DFT-PBEsol predicts that Fe6Co intermetallic [R-3m, no. 166] (at 3 GPa) has a density of states within about 0.2 eV of the Fermi level of 0.852 states/eV per atom, a spin polarisation near the Fermi level of 34.48 %, a largest spin moment on one atom of 2.415 μB, a magnetocrystalline anisotropy (positive for an easy axis) of 0.004 meV/atom, a magnetocrystalline anisotropy per volume (positive for an easy axis) of 0.052 MJ/m³ and an orbital moment of the most magnetic element of 0.046 μB.
DFT-PBEsol gives Ti2CoCu intermetallic [I4/mmm, no. 139] a density of states within about 0.2 eV of the Fermi level of 1.072 states/eV per atom, a spin polarisation near the Fermi level of 1.24 %, a shear modulus (Hill average) of 49.57 GPa, a Young's modulus (Hill average) of 134.2 GPa, an elastic constant C11 of 203.7 GPa and an elastic constant C12 of 116.7 GPa.